Computed values

crystal  space group  method  remark  magnetization M [μB/atom]
Cr2ZrH4  I41/a, #88  r2SCAN meta-GGA  -  0.00
V3HBr5  Cmcm, #63  r2SCAN+U+rVV10  the magnetic order is undecided  0.33
Li3YI6  C2  r2SCAN+rVV10  -  0.00
Zn2Cd2CsSb3  P63/mmc, #194  r2SCAN+rVV10  -  0.00